Computed values

HgGa2S2Se2 [P1, no. 1] by r2SCAN → calculated band gap 1.65 eV